Simulation summary

* RbReO4 (I41/a), +3% biaxial strain in the (100) plane, other dimensions held: DFT (PBEsol) strain energy 4.083 meV atom⁻¹, mean biaxial stress (tension positive) 1.061 GPa
* VTiSi4 (vanadium titanium silicide) (F222), biaxially strained by -3% in the (001) plane: MACE-MPA-0 (machine-learned potential) strain energy 27.40 meV atom⁻¹, mean biaxial stress (tension positive) -11.99 GPa
* In4P2BiSb (Pmm2), -0.5% uniaxial strain along [100]: AM05 strain energy 0.157 meV atom⁻¹, tension-positive uniaxial stress -0.328 GPa
* orthorhombic barium silicide, biaxially strained by +1.5% in the (010) plane: PET-OMAD-S+D3(BJ) (machine-learned potential) strain energy 2.380 meV atom⁻¹, mean biaxial stress (tension positive) 0.964 GPa
* thallium arsenic selenide (Tl3AsSe3) (R3m), [1-100] axis strained uniaxially by +0.75%: TPSS strain energy 0.051 meV atom⁻¹, tension-positive uniaxial stress 0.101 GPa
* Pb2CdSnTe4 (lead cadmium tin telluride) (R3m), [0001] axis strained uniaxially by -1%: r2SCAN meta-GGA strain energy 0.449 meV atom⁻¹, tension-positive uniaxial stress -0.414 GPa
* SnGe2SiO8 (Cmmm), +0.8% uniaxial strain along [010]: rigid-ion Morse (force field) strain energy 0.777 meV atom⁻¹, tension-positive uniaxial stress 3.159 GPa
* Cs2NaScCl6 double perovskite (Fm-3m), -2% biaxial strain in the (001) plane: PET-MAD-S 1.6 (machine-learned potential) strain energy 4.024 meV atom⁻¹, mean biaxial stress (tension positive) -1.163 GPa